Simulation summary

We ran PBEsol on HSE06 geometries on F at an interstitial site adjacent to a Si vacancy in diamond cubic Si (charge -1, spin 1, about C3v symmetry, nucleus: Si with 4 Si at 2.36 to 2.37 Å, 2.36 Å from the atom with the most spin, mean of 6 alike) (remark: rough, as it's sensitive to the k-mesh; the isotropic part lacks core polarization) and found that its isotropic ²⁹Si hyperfine coupling a is -2.95 MHz and its axial ²⁹Si hyperfine coupling b (A∥ = a + 2b) is -1.72 MHz.